Simulation summary

formula & symmetry & theory & hole mass (harmonic mean over directions) [m_e] \\
\hline
Bi2Sb6Te9S3 & Pm & r²SCAN & 0.345 \\